Simulation summary

HgCd3S4 (Pmn2_1), temperature: 300, mass of: Hg, mass: 112.4; Boltzmann equation in r2SCAN, with Hg's mass set to 112.4; orientation-averaged phonon thermal conductivity at room temperature from the Boltzmann transport equation using r²SCAN and a modified mass for one element 3.33 W/(m K); largest principal value of the r2SCAN BTE lattice thermal conductivity tensor at room temperature with the mass of one element artificially altered 3.49 W/(m K); lattice thermal conductivity along the least conductive direction at room temperature (BTE, r2SCAN, one element's atomic mass modified) 3.15 W/(m K); ratio of maximum to minimum directional lattice thermal conductivity at room temperature from the Boltzmann transport equation with r2SCAN and an altered atomic mass for one element 1.11; r2SCAN BTE isotope-pure κph at room temperature, averaged over directions, with one element assigned a different mass 3.38 W/(m K); mean fractional linewidth ⟨Γ/ω⟩ at room temperature from the phonon BTE (r2SCAN, one element assigned a different mass) 1.86 %
MgZn2Te3 (Cc), temperature: 300, mass of: Mg, mass: 65.4; Boltzmann equation in r2SCAN, with Mg's mass set to 65.4; orientation-averaged phonon thermal conductivity at room temperature from the Boltzmann transport equation using r²SCAN and a modified mass for one element 10.72 W/(m K); largest principal value of the r2SCAN BTE lattice thermal conductivity tensor at room temperature with the mass of one element artificially altered 11.41 W/(m K); lattice thermal conductivity along the least conductive direction at room temperature (BTE, r2SCAN, one element's atomic mass modified) 10.37 W/(m K); ratio of maximum to minimum directional lattice thermal conductivity at room temperature from the Boltzmann transport equation with r2SCAN and an altered atomic mass for one element 1.10; r2SCAN BTE isotope-pure κph at room temperature, averaged over directions, with one element assigned a different mass 10.98 W/(m K); mean fractional linewidth ⟨Γ/ω⟩ at room temperature from the phonon BTE (r2SCAN, one element assigned a different mass) 1.05 %